Computed values

## amorphous Ga-Zn mixed oxide with a molar Ga-to-Zn ratio of 1:2, Zn atom (bonded to 4 O; 3.99 Å from the defect) at an O vacancy (charge 0; the missing O was bonded to 2 Ga and 1 Zn; nearest metals Zn at 1.5 Å, Ga at 1.9 Å, Ga at 2.4 Å, Zn at 3.2 Å and Zn at 3.4 Å)
r2SCAN meta-GGA results
remark: not checked against measurements; a learned potential made the glass; with the core hole its sign may differ
ΔEB(Zn 1s, initial state) with respect to the pristine-film Zn average: -0.29 eV
initial-state ΔBE(Zn 1s) vs. the same atom without the defect: -0.27 eV